DFT results

- Fe2Ni3Cu [P4/mmm], (110) surface, 10.5 Å film: HSE06 work function 4.22 eV